Crystal & Method & Shortest Mo–N bond length between adsorbate and surface [Å] & Shortest adsorbate-surface Mo-Mo bond length [Å] & Shortest C–Mo bond length between adsorbate and surface [Å] & d_Mo–C of the adsorbed species [Å] & d_Mo–O of the adsorbed species [Å] & d_C–O of the adsorbed species [Å] \\
\hline
Mo(NH$_3$)(CO) adsorbate on the mixed molybdenum/nitrogen termination of beta-Mo$_2$N(001) & rev-vdW-DF2 & 2.03 & 2.31 & 1.97 & 2.17 & 2.37 & 1.23 \\